Task: estimate the r2SCAN result for SrRh3Zn2 (space group P6/mmm).
Answer: density of states within about 0.2 eV of the Fermi energy 0.975 states/eV per atom, direction-averaged Drude plasma frequency 3.606 eV, in-plane Drude plasma frequency 3.462 eV, c-axis Drude plasma frequency 3.877 eV, ρ × λ (directional average) 15.15 10⁻¹⁶ Ω m² and basal-plane ρλ 15.61 10⁻¹⁶ Ω m²

Q: What does SOGGA give for Cd₂Zn₃ (space group P3̄m1) (lattice parameters set to Au₂Zn₃ values)?
A: The density of states within about 0.2 eV of the Fermi energy is 0.229 states/eV per atom.

Task: estimate the WC result for Ti₅Ta (space group P1̄).
Answer: density of states within about 0.2 eV of the Fermi energy 1.561 states/eV per atom

Q: What does r2SCAN give for Hf3C2N (space group P-3m1)?
A: The density of states within about 0.2 eV of the Fermi energy is 0.148 states/eV per atom, the direction-averaged Drude plasma frequency is 5.472 eV, the in-plane Drude plasma frequency is 5.985 eV, the c-axis Drude plasma frequency is 4.266 eV, the ρ × λ (directional average) is 16.16 10⁻¹⁶ Ω m² and the basal-plane ρλ is 13.53 10⁻¹⁶ Ω m².

Task: estimate the r²SCAN+D3(BJ) result for LaCu₂Zn₂ (space group I4/mmm) (+2% isotropic strain within the (110) plane).
Answer: density of states within about 0.2 eV of the Fermi energy 0.600 states/eV per atom, ΔE vs. the undeformed cell 1.658 meV per atom and mean in-plane normal stress in the tension-positive convention 0.736 GPa

Task: estimate the WC result for Nb₃Ta₄Mo (space group P4/mmm).
Answer: density of states within about 0.2 eV of the Fermi energy 1.252 states/eV per atom

Task: estimate the HSE06 result for Y₆AlGaN₂ (space group Fm3̄m).
Answer: density of states within about 0.2 eV of the Fermi energy 0.345 states/eV per atom

Task: estimate the HSE06 result for MgZrCuZn (space group F-43m).
Answer: density of states within about 0.2 eV of the Fermi energy 0.354 states/eV per atom, average band velocity magnitude at EF 6.959 10⁵ m/s, Hill shear modulus 53.64 GPa, Young's modulus (Voigt–Reuss–Hill average) 135.1 GPa, stiffness matrix element C11 139.4 GPa and stiffness matrix element C12 70.88 GPa

Q: What does PBEsol give for CuAsS (space group P3̄m1) (lattice parameters set to CuAsSe values)?
A: The density of states within about 0.2 eV of the Fermi energy is 0.305 states/eV per atom.

Q: What does LDA give for NbTiN₂ (space group Pmc2₁)?
A: The density of states within about 0.2 eV of the Fermi energy is 0.605 states/eV per atom.

Q: What does PBEsol give for Ti₃TaIn₂ (space group P4/mmm) (at 10 gigapascals)?
A: The density of states within about 0.2 eV of the Fermi energy is 0.656 states/eV per atom.

Q: What does HSE06 give for NiCu₂ (space group P3̄m1) (uniaxial strain ∥ [112̄0]: +2.25%, transverse dimensions constant)?
A: The density of states within about 0.2 eV of the Fermi energy is 0.395 states/eV per atom, the average band velocity magnitude at EF is 7.087 10⁵ m/s, the ΔE vs. the undeformed cell is 3.671 meV per atom and the uniaxial stress (+ tensile, − compressive) is 5.002 GPa.